DFT results

ordered GaTe0.25Se0.75 in Pmn21, S_{Te} center, 1 of 4 replaced by r2SCAN+D3(BJ) => substitution energy -0.89 eV
HfSnO4 (hafnium tin oxide) in Pmmm, La_{Hf} center (site 2 of 2), 1 of 4 replaced by MACE-MPA-0 (machine-learned potential) => substitution energy 3.51 eV